At the r²SCAN+U+rVV10 shifted to the HSE06 gap level, Sr3MnBr8 (strontium manganese bromide) in C222 shows a refractive index at long wavelengths of 1.72, an electronic permittivity of 2.95, a refractive index at 589 nm of 1.75, a birefringence at long wavelengths of 0.018, a birefringence at 589 nm of 0.020 and a Abbe number of 34. According to r²SCAN+rVV10, Cs2Sr2NpS6 (cesium strontium neptunium sulfide) in C2/m has a distance to the next valence band of its spin of 0.06 eV. At the r²SCAN+rVV10 level, Cd2Sb3I in C2/c shows an energy above hull of 0.0 meV/atom, a cohesive energy of 2.31 eV/atom, a density of 6.03 g/cm³ and a formation energy with spin-orbit coupling of -0.219 eV/atom. At the r²SCAN+rVV10 level, La2Co3 intermetallic in P-3m1 shows a unscreened plasma energy of free electrons of 3.12 eV, a least unscreened plasma energy over polarisations of 1.69 eV, a lowest plasmon of 8.74 eV, a sunlight absorbed by an opaque piece of 44 %, a daylight through a 10 nm film of 21 % and a width of hyperbolic range of 0.00 eV. At the r²SCAN+rVV10 level, In3Se (indium selenide) in Imma shows a wavelength (dip in reflectance) of 470 nm and a reflectance (dip in reflectance) of 56 %. At the DFT (r2SCAN) level, Ba2MgAu4Ga3 intermetallic in P-4m2 shows an electrons per atom (filled shells, Ga 4p) of 2.6 and a band centre from the Fermi level (filled shells, Ga 4p) of -2.72 eV. According to DFT (r2SCAN), Ce3Pa2PuN6 (cerium protactinium plutonium nitride) in C2/m has a resistivity times mean free path along worst axis of 40.1 ×10⁻¹⁶ Ω m². At the DFT (r2SCAN) level, ScRhP in Pnma shows a mean interband ε2 from 800 to 2500 nm of 18. According to DFT (r2SCAN), GdTi6Sn4 intermetallic in R-3m has a resistivity times mean free path along worst axis of 38.3 ×10⁻¹⁶ Ω m² and a spin polarisation of current of 27 %. At the r²SCAN+rVV10 level, Fr2NaEuBr6 (francium sodium europium bromide) in Fm-3m shows a sizes of spin moments (with spin-orbit coupling, Eu) of 6.20 μB. According to r²SCAN+U, CaLaFeSbO6 in P1 has a formation energy of -2.62 eV per atom. According to DFT (r2SCAN), Ca2ZnGe2 (calcium zinc germanide) in C2/m has a permittivity at 633 nm (ε1) of 17 and a permittivity at 633 nm (ε2) of 20.